harmonic transition-state theory on optB88-vdW//rev-vdW-DF2 run on CH3CH2I* → C2H5* + I* on Ru(0001) at a precoverage of 1.3 COD per nm², 1.59 nm² cell, cod: 1,5-cyclooctadiene (remark: the same calculation in rev-vdW-DF2 missed its lab check on clean surfaces' barriers; any barrier to entering the layer is left out; further bonds break past the saddle) finished: log10 of the unblocked reaction probability per gas-surface encounter at 300 °C (no blocking by the layer) = 0.0
LAK on r²SCAN geometries run on amorphous gallium zinc oxide with an atomic Ga:Zn ratio of 2:1, O atom (bonded to 2 Ga and 1 Zn at 1.81 to 1.99 Å), no defects, quench #5 (remark: such values missed their lab check; a learned potential made the glass) finished: oxygen-17 quadrupolar coupling C_Q = 4.97 MHz
r²SCAN on rescaled RPBE geometries run on Co (Fm-3m), interstitial P, ferromagnetic, most stable site, P taken from P2 gas (remark: not checked against measurements; this functional tends to overestimate metals' moments) finished: dissolution energy neglecting zero-point vibrations = 1.73 eV, energy of solution E_sol corrected for zero-point vibrations using RPBE frequencies = 1.79 eV
binary-encounter-Bethe (BEB) theory on Hartree-Fock orbitals with an ωB97M-V threshold run on gaseous PMe2(iPr), name: isopropyldimethylphosphine (remark: this method missed its lab check) finished: peak value of the total electron ionisation cross-section Q_ion = 17.6 Å²
LAK on r²SCAN geometries run on In2O3 with an amorphous structure, hydroxyl's O at interstitial H (charge +1) (remark: such values missed their lab check; a learned potential made the glass; some sites aren't minima in HSE06; some sites include a lasting rearrangement of the glass) finished: absolute value of C_Q(¹⁷O), averaged over 29 sites = 5.50 MHz, lowest absolute value of C_Q(¹⁷O) across 29 sites = 3.15 MHz, largest absolute ¹⁷O quadrupole coupling constant C_Q among 29 sites = 6.78 MHz, 1σ spread in the magnitude of C_Q(¹⁷O) across 29 sites = 0.91 MHz, site-averaged ¹⁷O quadrupolar coupling magnitude abs(C_Q) over 6 sites bonded to 2 In = 5.55 MHz, site-averaged ¹⁷O quadrupolar coupling magnitude abs(C_Q) over 22 sites bonded to 3 In = 5.50 MHz
rev-vdW-DF2 run on α-cristobalite SiO2(101) surface with 4.9 single silanol groups per nm², band of the bend of OH bonded to Si (mixed with the motion of the slab's own bonds; one mode per cell) at the reacting site before the step O-HfCl3* + H2 → O-HfHCl2* + HCl (earlier: HfCl4 binds at O-H and loses Cl as HCl), 1.6 nm² per periodic cell (remark: not checked against measurements; less sure, as it couples to atoms that were held) finished: out-of-plane IR intensity per cell = 39 km/mol
LDA run on polar orthorhombic (Pca21) HfO2 with Sc on 6.25% of the cation sites and W on 3.12% of the cation sites, stress-free, one quasi-random Hf29Sc2WO64 cell, uniform polarization reversal with the polar and spacer layers swapping roles (remark: not checked against measurements; another path to the same state is lower) finished: energy barrier for polarization reversal = 123.1 meV per formula unit
LAK with a full core hole on r²SCAN geometries run on amorphous In-Ga-Zn oxide (In:Ga:Zn = 2:1:3), O atom (neighbours Ga at 1.91 Å (which has 5 O), Zn at 2.07 Å (4 O), Zn at 2.08 Å (5 O), In at 2.31 Å (6 O), In at 2.43 Å (6 O)), defect-free, quenched sample 6, rearranged to a lower form, 1 eV broadening, energy scale calibrated to ZnO's measured peak (remark: not checked against measurements; a learned potential made the glass) finished: O K-edge σ_abs at peak 1 of 4 = 0.81 Mb, peak absorption cross section at the oxygen K edge (2nd peak out of 4) = 0.74 Mb, O K-edge XAS peak height (absolute cross section, 3rd of 4 peaks) = 0.74 Mb, O K-edge absorption cross section at the 4th of 4 peaks = 0.74 Mb